{"formula": "amorphous HfO2 film on amorphous In3GaZn2O8", "case": "Hf atom (bonded to 6 O at 1.98 to 2.30 Å; 3.4 Å from the defect's centre; at the interface) at an O vacancy with added 2 H (charge +4; 0.7 Å into the amorphous HfO2 from the interface) in a stack", "xc": "r2SCAN ΔSCF on HSE06 geometries", "remark": "atoms' shifts narrowly missed their lab check; one small model of the interface; includes a wider rearrangement of the stack; the passivant doesn't stay bonded at the defect; the frozen core made Hf's shifts 21% too large in test molecules", "EB − ⟨EB⟩ for Hf 4f (average taken inside the amorphous HfO2 without the defect) [eV]": 0.50}
{"formula": "amorphous HfO2 film on amorphous InGa3Zn2O8", "case": "Hf atom (bonded to 7 O at 2.00 to 2.44 Å; 3.0 Å from the defect's centre; 3.1 Å into the amorphous HfO2 from the interface) at an O vacancy (charge +2; 1.1 Å into the amorphous HfO2 from the interface) in a stack", "xc": "r2SCAN ΔSCF on HSE06 geometries", "remark": "atoms' shifts narrowly missed their lab check; one small model of the interface; includes a wider rearrangement of the stack; the frozen core made Hf's shifts 21% too large in test molecules", "EB − ⟨EB⟩ for Hf 4f (average taken inside the amorphous HfO2 without the defect) [eV]": 0.62}
{"formula": "baddeleyite-type hafnium oxide", "case": "complex formed by substitutional Sc on the Hf site and a H interstitial defect, charge 0, atom: Hf with 7 O at 2.04 to 2.24 Å, 2.7 Å from the defect", "xc": "HSE06 ΔSCF on r2SCAN geometries", "remark": "such values missed their lab check, which had only other elements; the frozen core may make Hf's shifts 10 to 20% too large", "Hf 4f XPS chemical shift relative to the defect-free host [eV]": 0.25}
{"formula": "amorphous HfO2 on monolayer WSe2", "case": "Hf atom (bonded to 6 O at 1.99 to 2.21 Å and 1 Cl at 2.64 Å; bonded to the added Cl; 2.3 Å into the amorphous HfO2 from the interface) at an O dangling bond (backed by two Hf) with Cl in place of the O (charge 0; 0.9 Å into the amorphous HfO2 from the interface) in a stack", "xc": "r2SCAN ΔSCF on HSE06+D3(BJ) geometries", "remark": "atoms' shifts narrowly missed their lab check; one small model of the interface; the frozen core made Hf's shifts 21% too large in test molecules", "Hf 4f binding energy shift with respect to the same atom without the defect [eV]": -0.15}
{"formula": "monoclinic HfO2(001) on amorphous SiO2", "case": "Hf atom (bonded to 6 O at 1.90 to 2.24 Å and 1 H at 1.94 Å; bonded to the added H; 1.6 Å into the monoclinic HfO2 from the interface) at interstitial H (charge -1; 0.4 Å into the monoclinic HfO2 from the interface) in a stack", "xc": "HSE06 ΔSCF", "remark": "atoms' shifts narrowly missed their lab check; one small model of the interface; the frozen core made Hf's shifts 21% too large in test molecules", "ΔEB(Hf 4f) relative to the average inside defect-free monoclinic HfO2 [eV]": -1.15}
{"formula": "film of HfO2 on SiO2-covered Si(110)", "case": "Hf atom (bonded to 5 O at 1.97 to 2.22 Å; 2.3 Å from the defect's centre; 1.4 Å into the amorphous HfO2 from the SiO2/HfO2 interface nearest the channel's upper face) at an O vacancy (charge 0; 0.6 Å into the amorphous SiO2 from the SiO2/HfO2 interface nearest the channel's upper face) in a stack", "xc": "PBEsol ΔSCF on HSE06 geometries", "remark": "atoms' shifts narrowly missed their lab check; one small model of the interface; without the defect, a final state kept from drawing electrons into an empty level; a final state kept from drawing electrons into an empty level; the frozen core made Hf's shifts 21% too large in test molecules", "Hf 4f binding energy shift with respect to the same atom without the defect [eV]": -0.36, "initial-state contribution to the Hf 4f core-level shift relative to the same atom without the defect [eV]": -0.13, "core-hole screening contribution to the Hf 4f shift with respect to the same atom in the absence of the defect [eV]": -0.23}
{"formula": "slab of orthorhombic Hf0.5Zr0.5O2 between the (001) faces of two tungsten electrodes, with a further 6.0 O atoms per square nanometre", "case": "Hf atom (bonded to 6 O at 2.01 to 2.20 Å and 1 H at 2.30 Å; bonded to the added H; 3.0 Å into the orthorhombic Hf0.5Zr0.5O2 from the electrode's outer plane that the polarization points away from) at interstitial H (0.9 Å outside the electrode's outer plane that the polarization points away from) in a stack", "xc": "LAK ΔSCF on r2SCAN geometries", "remark": "atoms' shifts narrowly missed their lab check; one small model of the interface; the stack has a lower, rebuilt form; the shift's zero is unsure by a few tenths of an eV; the frozen core made Hf's shifts 21% too large in test molecules", "Hf 4f core-level binding-energy shift relative to the mean line 3 to 5.5 Å from the metal in the defect-free orthorhombic Hf0.5Zr0.5O2 [eV]": -0.14}
{"formula": "HfO2 (amorphous) on MoS2 (monolayer)", "case": "Hf atom (bonded to 6 O at 1.95 to 2.69 Å; 2.5 Å from the defect's centre; 2.5 Å into the amorphous HfO2 from the interface) at an O vacancy (charge +2; 1.1 Å into the amorphous HfO2 from the interface) in a stack", "xc": "r2SCAN ΔSCF on HSE06+D3(BJ) geometries", "remark": "atoms' shifts narrowly missed their lab check; one small model of the interface; the defect has rebonded away from its first site; the frozen core made Hf's shifts 21% too large in test molecules", "EB − ⟨EB⟩ for Hf 4f (average taken inside the amorphous HfO2 without the defect) [eV]": 0.01}
{"formula": "HfO2 on (001) silicon", "case": "Hf atom (bonded to 5 O at 1.99 to 2.29 Å and 1 Si at 3.15 Å; 3.2 Å from the defect's centre; 2.3 Å into the amorphous HfO2 from the interface) at a Si dangling bond (backed by three Si) (charge -1; 0.3 Å into the Si from the interface) in a stack", "xc": "HSE06 ΔSCF", "remark": "atoms' shifts narrowly missed their lab check; one small model of the interface; the frozen core made Hf's shifts 21% too large in test molecules", "EB − ⟨EB⟩ for Hf 4f (average taken inside the amorphous HfO2 without the defect) [eV]": -0.09}